* amorphous multicomponent oxide with In, Ga and Zn cations in a mole ratio of 3:2:1, O atom (bonded to 2 In and 2 Zn; 3.69 Å from the defect) at interstitial H (charge +1; as a hydroxyl; nearest metals Zn at 2.4 Å, In at 2.5 Å, Zn at 2.5 Å, Ga at 2.6 Å and Zn at 2.7 Å): r2SCAN meta-GGA (remark: not checked against measurements; a learned potential made the glass; without the cell's charged background, about 0.2 eV higher per unit of positive charge; with the core hole its sign may differ) O 1s binding energy shift in the initial-state approximation, relative to the O mean in the pristine film 0.51 eV, O 1s BE shift (initial state only, same atom, defective minus pristine) 0.07 eV
* non-crystalline Ga-Zn oxide of metal composition Ga:Zn = 5:1, O atom (bonded to 3 Ga; 3.04 Å from the defect) at interstitial H (charge -1; as a hydroxyl; nearest metals Zn at 2.5 Å, Ga at 2.5 Å, Ga at 2.5 Å, Ga at 2.6 Å and Ga at 2.8 Å): r2SCAN meta-GGA (remark: not checked against measurements; a learned potential made the glass; metals trap two of the electrons; includes a lasting rearrangement of the glass; without the cell's charged background, about 0.2 eV higher per unit of positive charge; with the core hole its sign may differ) O 1s binding energy shift in the initial-state approximation, relative to the O mean in the pristine film -0.40 eV, O 1s BE shift (initial state only, same atom, defective minus pristine) -0.09 eV
* amorphous multicomponent oxide with In, Ga and Zn cations in a mole ratio of 1:3:6, O atom (of a hydroxyl; neighbours Zn at 1.90 Å (which has 4 O), Zn at 2.21 Å (5 O), In at 2.30 Å (6 O); H at 0.997 Å; 1.0 Å from the defect) at interstitial H (charge -1; as a hydroxyl; nearest metals Zn at 2.3 Å, Zn at 2.4 Å, Ga at 2.6 Å, Zn at 2.6 Å and In at 3.0 Å): r2SCAN meta-GGA (remark: not checked against measurements; a learned potential made the glass; metals trap two of the electrons, and in HSE06 such forms are almost never as stable as charge +1; includes a lasting rearrangement of the glass; without the cell's charged background, about 0.2 eV higher per unit of positive charge; with the core hole its sign may differ) O 1s binding energy shift in the initial-state approximation, relative to the O mean in the pristine film -0.35 eV, O 1s BE shift (initial state only, same atom, defective minus pristine) -0.46 eV
* non-crystalline Ga-Zn oxide of metal composition Ga:Zn = 1:2, O atom (bonded to 1 Ga and 3 Zn; 3.51 Å from the defect) at an O vacancy holding one H (charge -1; as H on metal; the missing O was bonded to 1 Ga and 2 Zn; nearest metals Zn at 1.3 Å, Zn at 2.0 Å, Ga at 2.7 Å, Ga at 3.2 Å and Ga at 3.4 Å): r2SCAN meta-GGA (remark: not checked against measurements; a learned potential made the glass; metals trap two of the electrons, and in HSE06 such forms are almost never as stable as charge +1; without the cell's charged background, about 0.2 eV higher per unit of positive charge; with the core hole its sign may differ) O 1s binding energy shift in the initial-state approximation, relative to the O mean in the pristine film -0.26 eV, O 1s BE shift (initial state only, same atom, defective minus pristine) -0.19 eV